Calculated properties

DFT (LDA) gives TiPtSe4 in P2/m, No. 10 (at the lattice parameters of NbPtSe4) (remark: doubtful) a near-Fermi-level density of states (DOS, window half-width ≈ 0.2 eV) of 0.296 states/eV per atom.